Simulation summary

monolayer PtSSe on monolayer PtS2, Se-Pt-S from the bottom, in AbC BcA stacking, stacking listed bottom to top, anions in uppercase, layers strained to a common in-plane lattice constant by DFT (LDA) (remark: not checked against measurements) → E − E(AbC AbC) 65.75 meV per unit cell, vdW gap d_vdW (atomic plane to atomic plane) 2.944 angstrom, potential step (top vacuum minus bottom vacuum) -500.1 mV, interlayer shear frequency ωS in the rigid-layer model 13.6 1/cm, interlayer breathing mode frequency in the rigid-layer approximation 30.4 1/cm